Computed values

At the r2SCAN level, N substituting for O (next to 1 Bi and 2 Ga) in GaBiO4 [Cmmm] (1 in 16) shows a ΔE_sub of 4.23 eV.